When the complex formed by a germanium dopant on a gallium site and a gallium monovacancy in hexagonal GaN (total magnetization (μB): 3 for q = +1, 2 for q = 0) is calculated with DD-r²SCAN (remark: the spin is unsure; such values missed their lab check), the vertical emission energy for radiative capture of an electron by the defect in charge state +1 is 1.85 eV, the E_opt (vertical), electron photoionization to the conduction band from charge 0 is 3.05 eV, the vertical luminescence energy for valence-band hole capture, initial defect charge 0 is 0.65 eV and the vertical photoionization energy for hole emission from charge state +1 is 1.84 eV.

When the reaction Si3H8(g) → Si2H5* + SiH3* (dissociative adsorption; Si2H5 goes to the Si adatom and SiH3 to the Si rest atom) at an adatom and the nearest rest atom (bare Si and bare Si) on clean Si(111)-2×2 with adatoms (1.54 nm² cell) is calculated with r²SCAN+rVV10 (remark: its k-points omit Γ, so the gap may be too wide), the calculated thin-slab band gap including surface states before the reaction is 0.79 eV, the calculated band gap E_g of the thin slab with surface states at the transition-state geometry is 0.76 eV and the calculated band gap of the thin slab with adsorbed products (surface states included) is 0.69 eV.

We ran DLPNO-CCSD(T)/CBS//B3LYP-D4 plus ωB97M-V/SMD solvation on Si-Si bond breaking by HF in the presence of H3O⁺ in water for silicon modeled as a SiH2F-SiH3 cluster (3 additional explicit water molecules, 1 M preassociated etchant, direct pathway without an adduct, not the lowest pathway found) (remark: this method missed its lab check) and found that its activation free energy at 25 °C (largest rise from the reactants or any earlier minimum) is 126.2 kJ/mol.

We ran LAK on r²SCAN geometries on an O atom (bonded to 4 In; 3.53 Å from the defect) at an O vacancy (charge 0; the missing O was bonded to 2 In and 1 Ga; nearest metals In at 1.7 Å, In at 1.9 Å, Ga at 2.6 Å, Ga at 3.1 Å and Ga at 3.4 Å) in amorphous mixed oxide of indium, gallium and zinc in the atomic proportions 3:2:1 (remark: such values missed their lab check; a learned potential made the glass) and found that its C_Q (e²qQ/h) of ¹⁷O is 1.71 MHz.

When initially bare 4H-SiC(11-20) after adsorption of 29.8 F per nm² (cell area 1.07 nm²) is calculated with r²SCAN+rVV10 (remark: a rebuilt layer, which a real surface needn't reach), the average Bader charge, before surface modification, on surface Si atoms that receive 1 added F is 2.90 e, the mean QTAIM (Bader) atomic charge of surface Si in the modified surface, 1 added F attached is 3.03 e, the mean Si–C back-bond length before modification, for back bonds that stay intact, surface Si bonded to 1 of the added F is 1.889 angstrom and the average length of the unbroken Si–C back bonds after surface modification, for surface Si atoms with 1 added F attached is 1.859 angstrom.

We ran HSE06+D3(BJ) on V_O near the a-SiO2/1L-MoS2 interface (8.0 Å into the amorphous SiO2 from interface 1, total charge 0, reaction: Si-Si + H2O → Si-OH + H-Si) (remark: one path at one site in one model; may include a change elsewhere in the stack; not checked against measurements) and found that its ΔE‡ (forward) is 0.92 eV, its reverse reaction barrier is 2.96 eV and its reaction energy ΔE_r (E_FS − E_IS) is -2.04 eV.

When amorphous In-Zn oxide (In:Zn = 5:1) (defect-free, quenched sample 4) is calculated with HSE06 ΔSCF on r²SCAN geometries (remark: such values missed their lab check; a learned potential made the glass), the avg. O 1s − In 3d BE separation shift (sample minus In2O3 crystal) is -0.19 eV and the avg. O 1s − Zn 2p BE separation shift (sample minus ZnO crystal) is -0.48 eV.

When an O atom (bonded to 4 Zn; 2.93 Å from the defect) at an O vacancy (charge +2; the missing O was bonded to 4 Zn; nearest metals Zn at 1.9 Å, Zn at 1.9 Å, Zn at 2.1 Å, Zn at 2.3 Å and Zn at 3.4 Å) in a-In-Zn-O (cation ratio In:Zn = 1:5) is calculated with LAK on r²SCAN geometries (remark: such values missed their lab check; a learned potential made the glass; includes a lasting rearrangement of the glass), the C_Q (e²qQ/h) of ¹⁷O is 1.36 MHz.

When La on Zr's site next to a vacancy of O in monoclinic ZrO2 (P21/c) (charge -2, spin 1/2, on the O site with 3 Zr at a mean 2.09 Å, about C1 symmetry, nucleus: Zr with 6 O at 2.05 to 2.35 Å, 3.31 Å from the atom with the most spin) is calculated with DD-PBE0 on HSE06 geometries (remark: not checked against measurements; the sign means little, as η is near 1), the C_Q(⁹¹Zr) is 30.8 MHz.

When the band of the rock of CH3 bonded to Si (mixed with the antisymmetric Si-C stretch of CH3 bonded to Si; the 3rd highest in wavenumber of 3 such; 2 modes per cell) at the reacting site before the step O-SiMe3* + MoO2Cl2 → O-MoO2Cl* + SiMe3Cl (earlier: SiMe3(NMe2) binds at O-H and loses NMe2 as HNMe2) on α-cristobalite SiO2(101) with 4.9 single silanols per nm² (1.6 nm² cell) is calculated with rev-vdW-DF2 (remark: such values missed their lab check in r2SCAN+rVV10; less sure, as it couples to atoms that were held), the intensity-weighted average harmonic wavenumber is 659 cm-1.

When the etch step (*Ge)GeH3 + *Ge-H → *Ge + *Ge + GeH4(g) (GeH4 leaving, with a neighbour's H; once the site has reacted with 2 H2) on Ge(111) with a single hydrogen atom chemisorbed on each first-layer germanium atom (in-plane cell area of 1.25 nm²) is calculated with r²SCAN+rVV10 (remark: its k-points omit Γ, so the gap may be too wide; may include the relief of strain in an etched pit), the vacuum-aligned highest occupied level of the product slab, free of gaseous products is -4.78 eV and the position of the slab's lowest empty electronic level after the step and loss of any gaseous product (vacuum level set to zero) is -4.38 eV.

When the complex formed by a magnesium dopant on a boron site and a magnesium dopant on a boron site in c-BN (charge -1, spin 1/2, about C2v symmetry, nucleus: N with 4 B at 1.54 to 1.58 Å, 2.37 Å from the atom with the most spin, mean of 4 alike) is calculated with HSE06 hybrid DFT, the smallest-magnitude principal value of the ¹⁴N hyperfine tensor is 1.52 MHz, the nitrogen-14 hyperfine interaction tensor eigenvalue with the middle absolute value is 1.69 MHz, the ¹⁴N HFC tensor principal value of greatest magnitude is 9.00 MHz and the core-polarization correction to the ¹⁴N Fermi-contact hyperfine coupling is -2.27 MHz.

We ran r2SCAN meta-GGA on F on O's site in α-quartz GeO2 (P3121) (net spin 1 μB at charge 0 and 0 μB at charge -1, in a metastable form at charge 0) (remark: one charge is never the lowest (negative U); it has rearranged away from the named sites; one vibration describes it poorly; from an extrapolated curve; such barriers missed their lab check, and real ones can be far lower) and found that its Marcus barrier for electron capture in charge state 0 is 0.06 eV.

When a single Ta adatom on bare RuAl(110) (unreacted with the surface) is calculated with RPBE (remark: the same calculation in r2SCAN+rVV10 missed its lab check), the energy released on adsorbing a free atom from vacuum (positive if exothermic) is 6.72 eV.

We ran ωB97X-D3(BJ) on the product complex of the gas-phase protolysis ScCp2Cl + HBr → ScCp2Br + HCl (multiplicity: singlet) and found that its H-Cl bond distance (bond that forms during the reaction) is 1.34 angstrom and its MBO(H–Cl) for the bond formed during the reaction is 0.78.

We ran rev-vdW-DF2 on the surface reaction O2(a) → 2 O(a) on rhodium (111) precovered with 2.5 Me-amd per square nanometre (1.57 nm² cell, Me-amd: N,N'-dimethylacetamidinate) (remark: this method missed its lab check on clean surfaces' barriers; the clean surface's value is doubtful; the clean surface's cell may differ in width) and found that its change in apparent activation energy relative to the clean surface, both measured from the gas phase is -0.32 eV.

We ran RPBE//rev-vdW-DF2 on CFO* dissociation to CO* + F* at the (100) surface of iridium and found that its forward activation barrier from the adsorbed reactant is 0.30 eV.

We ran r2SCAN meta-GGA on polar Pca2₁ HfO2 containing Sc on 6.25% of cation sites together with compensating O-site vacancies on 1.56% of O sites (biaxially strained (-3%) (111) film, single Hf30Sc2O63 SQS, coherent polarization reversal, O-crossing path through Pbcm (cation planes traversed)) (remark: the same calculation in r2SCAN+rVV10 missed its lab check; real films switch at far lower fields) and found that its ideal coercive field from the steepest point of the switching energy profile, forward is 18.8 MV/cm and its intrinsic coercive field from the maximum slope of the switching path, backward is 19.8 MV/cm.

When an extra Sb atom in organosilicate glass (SiCOH) with one methyl group to three Si (Fermi level at mid-gap) is calculated with DD-PBE0 on r²SCAN geometries (remark: not checked against measurements; the glass is a bond-switching model), the most stable charge state is 0.00 e.

We ran ωB97M-V//r²SCAN+rVV10 on the etch step H(g) → H (on its neighbour C), with the surface's C-C parted (the first reaction of H• near the C-C back bond of (*C)2(*CH)CH) on H-terminated diamond(100)-(2×1) with one H per dimer atom (cell area 1.01 nm²) (remark: r2SCAN+rVV10 missed its lab check on barriers; another bond may react more easily; semilocal DFT tends to lower or remove radicals' barriers) and found that its barrier height measured from the adsorbed state is 1.71 eV, its transition state energy with respect to the separated reactants is 1.76 eV, its activation energy of the reverse reaction is 0.98 eV and its overall barrier height, max(E_j − E_i) for state j after state i is 1.76 eV.

We ran optB88-vdW//rev-vdW-DF2 on the reaction HCOOH* → HCO* + OH* on Mo(321) precovered with 9.0 CO per nm² (1.11 nm² cell) (remark: the same calculation in rev-vdW-DF2 missed its lab check on clean surfaces' barriers; the layer has a lower arrangement that the search missed; the barrier may be too high, as the path starts above the reactants' lowest state; the layer rearranges into a higher form than its reference, and a lower one may exist; the search may have missed a lower arrangement of the layer; any barrier to entering the layer is left out) and found that its transition-state energy referenced to the vapor-phase reactant is -1.00 eV.

We ran r2SCAN meta-GGA on Ru-site S at the coincidence interface of RuAl(110) on O-terminated α-quartz SiO2(0001) (solute at the most open of the Ru sites, 1.26 nm² of interface per solute, matching 10:6 surface unit cells, rotated 0°, SiO2 at 1.1% and -1% strain) (remark: not checked against measurements; an idealized interface, with no sites tried inside the SiO2; the partner has distorted; may not be fully relaxed; the host has moments that may be an artifact; the interface was relaxed in a higher electronic state) and found that its E_seg relative to a substitutional site in bulk RuAl (negative if bound) is -3.77 eV.

When an Al atom (in C4H10AlO; bonded to O and C, and to 2 O of the surface) of the adsorbed product of the step O-H* + AlMe2(OiPr) → O-AlMe(OiPr)* + CH4 on amorphous Ta2O5 with 4.7 OH per nm² (coverage 0.79 per nm²) is calculated with r²SCAN ΔSCF on r²SCAN+rVV10 geometries (remark: not checked against measurements; one small patch, and a learned potential made the glass; the surface is metastable, as it has a lower form; the product may have lower forms), the Al 2p3/2 binding energy shift vs. gaseous dimethylaluminum isopropoxide (reference Al bonded to O and 2 C) is -1.23 eV, the initial-state part of the Al 2p3/2 shift (relative to Al bonded to O and 2 C in gaseous AlMe2(OiPr)) is -0.09 eV and the screening contribution to the Al 2p3/2 CLS vs. Al bonded to O and 2 C in gas-phase Me2AlOiPr is -1.14 eV.

When an In atom (with a share of the trapped electrons; neighbours O at 2.15, 2.18, 2.23 and 2.27 Å; nearest metal In at 2.77 Å; 3.96 Å from the defect) at interstitial H (charge -1; as a hydroxyl; nearest metals Ga at 2.4 Å, In at 2.5 Å, In at 2.6 Å, Ga at 2.6 Å and Ga at 2.8 Å) in amorphous In-Ga oxide (In:Ga = 1:1) is calculated with r²SCAN ΔSCF (remark: not checked against measurements; a learned potential made the glass; it may ionize in a larger cell; metals trap two of the electrons, and in HSE06 such forms are almost never as stable as charge +1; includes a lasting rearrangement of the glass; without the cell's charged background, about 0.2 eV higher per unit of positive charge), the In 3d core-level binding energy shift relative to the In average in the defect-free film is -0.58 eV.

When the complex formed by a boron dopant on a magnesium site and a lithium dopant on a magnesium site in cubic MgO (No. 225) (most stable geometry for each charge state) is calculated with HSE06 hybrid DFT (remark: the supercell may bias an open shell's anisotropy; not checked against measurements), the (0/-1) charge transition level above the VBM at -1.5% hydrostatic volume change is 6.367 eV, the (0/-1) charge transition level above the VBM at +1.5% hydrostatic volume change is 6.350 eV, the E_v-referenced 0/-1 charge-state transition energy at -2% biaxial strain in the (001) plane, most favourable orientation is 6.337 eV, the thermodynamic transition level (0/-1) relative to the valence band maximum, uniaxial stress along [110] giving -1% strain, energetically preferred orientation is 6.321 eV and the thermodynamic transition level (0/-1) relative to the valence band maximum, uniaxial stress along [110] giving +1% strain, energetically preferred orientation is 6.300 eV.

When a Ta atom (bonded to 5 Cl, and to 2 N of the surface) of intact adsorbed TaCl5 on bare AlN(10-10) (coverage 1.08 per nm²) is calculated with r²SCAN on r²SCAN+rVV10 geometries (remark: partly dissociated, with a bond stretched by over 18%; at best metastable, as a reacted form is lower), the Ta Bader charge (ground state) is 2.49 e.

We ran r2SCAN meta-GGA on a titanium dopant on a boron site in cubic BAs (most stable geometry for each charge state) (remark: not checked against measurements) and found that its relaxation volume ΔV_rel of the -1 charge state, Fermi energy at the valence band edge is 20.5 Å³, its trace of the relaxation volume tensor for q = -1, E_F at the CBM is 21.7 Å³, its dΔE_f/dε for (001) in-plane biaxial strain (positive in tension), q = -1, ε_F = 0 at the VBM is -278 meV/% and its formation energy strain slope, uniaxial tension ∥ [110], q = -1, E_F − E_VBM = 0 is -137 meV/%.

We ran ωB97X-V on the product complex of the gas-phase silylation Ni(dmap)2 + Si2H6 → Ni(SiH3)(dmap) + SiH3OCH(CH2N(CH3)2)(CH3) (singlet; dmap: 1-dimethylamino-2-propoxide) (remark: spin-contaminated) and found that its oxygen–silicon interatomic distance for the additional bond joining the reactants is 2.05 angstrom, its O-Si Mayer bond order (extra bond between the reactants) is 0.44, its Hirshfeld charge of the first reactant fragment is 0.30 e and its magnitude of the fragment spin population of reactant 1 is 0.03.

We ran LC-ωPBE-D3(BJ)/SMD//B3LYP-D4 on the aqueous cleavage of the Si-O bond of SiF-O at a corner of the prism Si6O9, on the edge between its two triangles, whose other corners bear H (a cluster model of SiO2) by HF2⁻ (associative pathway, 3 additional explicit waters, etchant concentration 1 mol/L) (remark: this method missed its lab check; the change with temperature is unreliable) and found that its log10 of the Eyring rate constant per bond (s⁻¹) at 80 °C and 1 M etchant is 4.8.

When the complex formed by a magnesium dopant on a silicon site and a titanium dopant on a silicon site in beta-Si3N4 (total magnetization (μB): 0 for q = -2, 1 for q = -3) is calculated with r2SCAN meta-GGA (remark: the pair isn't bound at some charges; this method missed its lab check), the (2−/3−) triple acceptor level above the valence band is 4.46 eV and the (2−/3−) triple acceptor level below the conduction band is 0.52 eV.

When an O atom (bonded to 3 In and 1 Ga; 3.36 Å from the defect) at an O vacancy holding two H (charge +2; as one H on metal and a hydroxyl; the missing O was bonded to 1 In and 2 Ga; nearest metals Ga at 1.8 Å, Ga at 2.0 Å, In at 2.6 Å, In at 3.3 Å and In at 3.3 Å) in a-In-Ga-O (cation ratio In:Ga = 2:1) is calculated with r2SCAN meta-GGA (remark: such values missed their lab check; a learned potential made the glass; includes a lasting rearrangement of the glass), the C_Q (e²qQ/h) of ¹⁷O is -2.11 MHz and the EFG asymmetry parameter η is 0.53.

When an O atom (bonded to 2 Ga and 1 Zn; 3.73 Å from the defect) at interstitial H (charge -1; as H on metal; nearest metals Zn at 1.7 Å, Zn at 1.8 Å, Zn at 1.9 Å, Ga at 3.5 Å and In at 3.5 Å) in amorphous mixed oxide of indium, gallium and zinc in the atomic proportions 2:1:3 is calculated with HSE06 on r²SCAN geometries (remark: such values missed their lab check; a learned potential made the glass; usually not the lowest form at this charge; includes a lasting rearrangement of the glass), the C_Q (e²qQ/h) of ¹⁷O is 4.25 MHz.